Computed values

| Formula | Symmetry | Case | Method | Result |
|---|---|---|---|---|
| ε-Fe2N-type CW$_{2}$ | - | point defect $\mathrm{Au_{W}}$, 1-in-18 replacement | r2SCAN | substitutional energy 2.6 eV |
| monoclinic ordered Cd$_{0.5}$Zn$_{0.5}$O | C2/m | - | r2SCAN | calculated E$_{g}$ 0.5 eV |
| tetragonal Hf$_{2}$MoRu | P4/mmm | - | N12 | near-Fermi-level density of states (DOS, window half-width ≈ 0.4 eV) 0.917 states/eV per atom |
| orthorhombic AsHfMgPt$_{2}$Sb | Fdd2 | - | PET-OMAD-S (machine-learned potential) | incompressibility 117 GPa |